Simulation summary

According to r²SCAN, Zr₆NiGa₂ (#189) has a ratio of the second-largest to the largest principal plasma energy of 0.41, a planar-surface α_s of 42 %, a T_vis (daylight, 10 nm thick film) of 23 %, a plasmonic FOM (−Re ε/Im ε) at 633 nm of 0.00, a reflectivity at 633 nm of 56 % and a reflectance contrast between polarisations at 633 nm of 9 points. According to r²SCAN, TaNi₂Rh (#139) has a ratio of the second-largest to the largest principal plasma energy of 0.96, a planar-surface α_s of 43 %, a T_vis (daylight, 10 nm thick film) of 12 %, a plasmonic FOM (−Re ε/Im ε) at 633 nm of 0.00, a reflectivity at 633 nm of 55 % and a reflectance contrast between polarisations at 633 nm of 2 points. According to r²SCAN, La₂BiN (#129) (remark: only rough, in a semimetal) has a ratio of the second-largest to the largest principal plasma energy of 0.93. At the r²SCAN level, Ca4Cd3Pb (I4/mmm) shows a ratio of the second-largest to the largest principal plasma energy of 0.82, a planar-surface α_s of 34 %, a T_vis (daylight, 10 nm thick film) of 38 %, a plasmonic FOM (−Re ε/Im ε) at 800 nm of 0.93, a reflectivity at 800 nm of 71 % and a reflectance contrast between polarisations at 800 nm of 13 points.